Simulation summary

## TiTe2 (0001) (P-3m1)/GaN (111)A (F-43m) contact
r²SCAN+rVV10 with HSE06 band edges results
remark: this method failed a lab check: a barrier's change between two metals on one substrate
electron barrier: 0.161 eV
hole barrier: 2.84 eV

## IrO2 (100) (P42/mnm)/BaSrTi2O6 (100) (I4mm) [perovskite (110)] contact
r²SCAN+rVV10 with HSE06 band edges results
remark: this method failed a lab check: a barrier's change between two metals on one substrate
electron barrier: 0.866 eV
hole barrier: 2.44 eV